DFT results

Compound, Case, Method, "d_TS(Rh-O), breaking bond [angstrom]", Magnitude of the imaginary frequency at the transition state in the rigid-slab approximation [cm-1], Bader charge on the adsorbate in the transition state (net) [e], Zero-point energy contribution to the forward activation barrier [eV]
elementary step Rh(acac)(CO)₂* → Rh(CO)₂* + acac* over Rh(211), acac: acetylacetonate, rev-vdW-DF2, 2.88, 64, -0.83, -0.02